Calculated properties

Within HSE06 on r2SCAN geometries, a Ga atom (bonded to 4 O; 3.80 Å from the defect) at an O vacancy (charge +2; the missing O was bonded to 2 Ga and 1 Zn; nearest metals Ga at 2.3 Å, Ga at 2.5 Å, Ga at 2.6 Å, Zn at 3.1 Å and Ga at 3.4 Å) in a-Ga-Zn-O (cation ratio Ga:Zn = 2:1) (remark: such values missed their lab check; a learned potential made the glass) is found to have a ⁷¹Ga QCC (C_Q) of -16.7 MHz.
Within r2SCAN, a Ga atom (bonded to 6 O; to 5 O without the defect; 3.98 Å from the defect) at an O vacancy with one H 2.2 Å away (charge -1; as H on metal; the missing O was bonded to 4 In; the metals nearest to the vacant site are In at 1.8 Å, In at 2.0 Å, In at 2.4 Å, In at 2.6 Å and In at 3.7 Å) in amorphous oxide with a metal composition of In:Ga:Zn = 3:1:1 (remark: such values missed their lab check; a learned potential made the glass; it may ionize in a larger cell; metals trap two of the electrons, and in HSE06 such forms are almost never as stable as charge +1) is found to have a ⁷¹Ga QCC (C_Q) of -12.0 MHz and a quadrupolar asymmetry of 0.76.
Within HSE06 on r2SCAN geometries, a Ga atom (bonded to 4 O at 1.79 to 1.90 Å) in amorphous oxide with a metal composition of In:Ga:Zn = 3:2:1 (defect-free quenched configuration #4) (remark: such values missed their lab check; a learned potential made the glass) is found to have a ⁷¹Ga QCC (C_Q) of 23.2 MHz.
Within HSE06 on r2SCAN geometries, a Ga atom (bonded to 4 O at 1.85 to 1.87 Å) in glassy Ga$_{2}$O$_{3}$ (defect-free quenched configuration #6) (remark: such values missed their lab check; a learned potential made the glass; the sign means little, as η is near 1) is found to have a ⁷¹Ga QCC (C_Q) of -18.9 MHz.
Within LAK on r2SCAN geometries, a Ga atom (bonded to 4 O; 3.09 Å from the defect) at an O vacancy (charge +2; the missing O was bonded to 1 In and 2 Ga; nearest metals Ga at 2.0 Å, Ga at 2.3 Å, In at 2.5 Å, Ga at 2.9 Å and Ga at 3.1 Å) in amorphous In-Ga oxide (In:Ga = 1:2) (remark: such values missed their lab check; a learned potential made the glass) is found to have a ⁷¹Ga QCC (C_Q) of -15.6 MHz.
A Ga atom (bonded to 5 O at 1.87 to 2.04 Å) in amorphous oxide with a metal composition of In:Ga:Zn = 1:4:1 (defect-free quenched configuration #5) was studied in HSE06 on r2SCAN geometries (remark: such values missed their lab check; a learned potential made the glass), where its ⁷¹Ga QCC (C_Q) equals 4.9 MHz.
A Ga atom (bonded to 4 O; 3.60 Å from the defect) at an O vacancy with one H 2.4 Å away (charge -1; as H on metal; the missing O was bonded to 1 Ga and 3 Zn; the metals nearest to the vacant site are Zn at 1.6 Å, Ga at 1.8 Å, Zn at 2.0 Å, Zn at 2.5 Å and Zn at 3.5 Å) in a-Ga-Zn-O (cation ratio Ga:Zn = 1:2) was studied in r2SCAN (remark: such values missed their lab check; a learned potential made the glass; metals trap two of the electrons, and in HSE06 such forms are almost never as stable as charge +1), where its ⁷¹Ga QCC (C_Q) equals 12.5 MHz and its quadrupolar asymmetry equals 0.49.
Within HSE06 on r2SCAN geometries, a Ga atom (bonded to 5 O; 3.51 Å from the defect) at an O vacancy with one H 3.3 Å away (charge -1; as H on metal; the missing O was bonded to 1 In and 2 Ga; the metals nearest to the vacant site are In at 1.5 Å, Ga at 1.7 Å, Ga at 2.7 Å, Ga at 3.5 Å and In at 3.7 Å) in amorphous In-Ga oxide (In:Ga = 1:1) (remark: such values missed their lab check; a learned potential made the glass; metals trap two of the electrons, and in HSE06 such forms are almost never as stable as charge +1; the sign means little, as η is near 1) is found to have a ⁷¹Ga QCC (C_Q) of -13.5 MHz.
A Ga atom (bonded to 4 O; 3.96 Å from the defect) at an O vacancy with one H 2.2 Å away (charge -1; as H on metal; the missing O was bonded to 2 Ga and 1 Zn; the metals nearest to the vacant site are Ga at 1.4 Å, Ga at 1.6 Å, Zn at 2.4 Å, Ga at 2.7 Å and Zn at 3.1 Å) in amorphous Ga-Zn oxide (Ga:Zn = 5:1) was studied in r2SCAN (remark: such values missed their lab check; a learned potential made the glass; metals trap two of the electrons), where its ⁷¹Ga QCC (C_Q) equals -24.5 MHz and its quadrupolar asymmetry equals 0.33.
Within LAK on r2SCAN geometries, a Ga atom (bonded to 5 O; 3.46 Å from the defect) at an O vacancy holding one H (charge +1; as H on metal; the missing O was bonded to 4 Zn; nearest metals Zn at 1.8 Å, Zn at 2.1 Å, Zn at 2.7 Å, Zn at 2.8 Å and Ga at 3.5 Å) in amorphous oxide with a metal composition of In:Ga:Zn = 1:3:6 (remark: such values missed their lab check; a learned potential made the glass) is found to have a ⁷¹Ga QCC (C_Q) of 8.3 MHz.
Within HSE06 on r2SCAN geometries, a Ga atom (bonded to 4 O; 2.73 Å from the defect) at interstitial H (charge -1; as H on metal; nearest metals Ga at 1.5 Å, Zn at 2.1 Å, Ga at 2.7 Å, Zn at 2.9 Å and Ga at 3.1 Å) in a-Ga-Zn-O (cation ratio Ga:Zn = 1:1) (remark: such values missed their lab check; a learned potential made the glass; usually not the lowest form at this charge) is found to have a ⁷¹Ga QCC (C_Q) of -12.1 MHz.
Within r2SCAN, a Ga atom (bonded to 4 O; 3.75 Å from the defect) at an O vacancy (charge +2; the missing O was bonded to 2 Ga and 1 Zn; nearest metals Ga at 1.7 Å, Ga at 2.3 Å, Zn at 2.5 Å, Ga at 3.4 Å and Zn at 3.7 Å) in amorphous oxide with a metal composition of In:Ga:Zn = 2:3:1 (remark: such values missed their lab check; a learned potential made the glass; includes a lasting rearrangement of the glass) is found to have a ⁷¹Ga QCC (C_Q) of 10.8 MHz and a quadrupolar asymmetry of 0.15.
Within r2SCAN, a Ga atom (bonded to 4 O at 1.81 to 1.85 Å) in a-In-Ga-O (cation ratio In:Ga = 2:1) (defect-free quenched configuration #6) (remark: such values missed their lab check; a learned potential made the glass; the sign means little, as η is near 1) is found to have a ⁷¹Ga QCC (C_Q) of 12.1 MHz and a quadrupolar asymmetry of 0.94.
Within LAK on r2SCAN geometries, a Ga atom (bonded to 4 O; 3.19 Å from the defect) at an O vacancy holding one H (charge -1; as H on metal; the missing O was bonded to 2 Ga and 1 Zn; nearest metals Ga at 1.5 Å, Ga at 1.5 Å, Zn at 2.0 Å, Zn at 3.8 Å and In at 3.8 Å) in glassy InGaZnO$_{4}$ (remark: such values missed their lab check; a learned potential made the glass; metals trap two of the electrons, and in HSE06 such forms are almost never as stable as charge +1) is found to have a ⁷¹Ga QCC (C_Q) of 12.8 MHz.
Within HSE06 on r2SCAN geometries, a Ga atom (bonded to 5 O at 1.87 to 2.13 Å) in amorphous In-Ga oxide (In:Ga = 1:5) (defect-free, quenched sample 3) (remark: such values missed their lab check; a learned potential made the glass) is found to have a ⁷¹Ga QCC (C_Q) of -18.0 MHz.
Within HSE06 on r2SCAN geometries, a Ga atom (bonded to 4 O; 3.16 Å from the defect) at an O vacancy holding one H (charge -1; as H on metal; the missing O was bonded to 2 Ga and 1 Zn; nearest metals Ga at 1.6 Å, Zn at 1.7 Å, Ga at 1.9 Å, Ga at 2.9 Å and Zn at 3.4 Å) in amorphous oxide with a metal composition of In:Ga:Zn = 1:3:2 (remark: such values missed their lab check; a learned potential made the glass; it may ionize in a larger cell; metals trap two of the electrons, and in HSE06 such forms are almost never as stable as charge +1) is found to have a ⁷¹Ga QCC (C_Q) of 8.9 MHz.
A Ga atom (bonded to 4 O; 3.75 Å from the defect) at interstitial H (charge +1; as a hydroxyl; nearest metals In at 2.6 Å, Zn at 2.7 Å, In at 2.8 Å, Zn at 2.9 Å and In at 3.0 Å) in amorphous In-Ga-Zn oxide (In:Ga:Zn = 1:2:1) was studied in LAK on r2SCAN geometries (remark: such values missed their lab check; a learned potential made the glass), where its ⁷¹Ga QCC (C_Q) equals 19.7 MHz.
Within r2SCAN, a Ga atom (bonded to 4 O; 3.69 Å from the defect) at interstitial H (charge -1; as H on metal; nearest metals In at 1.7 Å, In at 2.1 Å, In at 2.9 Å, Ga at 3.0 Å and In at 3.6 Å) in a-In-Ga-O (cation ratio In:Ga = 3:1) (remark: such values missed their lab check; a learned potential made the glass; usually not the lowest form at this charge; includes a lasting rearrangement of the glass) is found to have a ⁷¹Ga QCC (C_Q) of -20.7 MHz and a quadrupolar asymmetry of 0.42.
Within LAK on r2SCAN geometries, a Ga atom (bonded to 4 O; 3.20 Å from the defect) at interstitial H (charge +1; as a hydroxyl; nearest metals Ga at 2.4 Å, Zn at 2.4 Å, Zn at 2.5 Å, Ga at 2.6 Å and Zn at 2.7 Å) in a-Ga-Zn-O (cation ratio Ga:Zn = 1:5) (remark: such values missed their lab check; a learned potential made the glass) is found to have a ⁷¹Ga QCC (C_Q) of -14.3 MHz.
A Ga atom (bonded to 4 O; 3.90 Å from the defect) at an O vacancy holding one H (charge +1; as H on metal; the missing O was bonded to 2 In and 2 Zn; nearest metals Zn at 2.0 Å, In at 2.1 Å, In at 2.1 Å, Ga at 3.7 Å and Ga at 3.7 Å) in amorphous In-Ga-Zn oxide (In:Ga:Zn = 5:1:6) was studied in r2SCAN (remark: such values missed their lab check; a learned potential made the glass; includes a lasting rearrangement of the glass), where its ⁷¹Ga QCC (C_Q) equals -14.1 MHz and its quadrupolar asymmetry equals 0.70.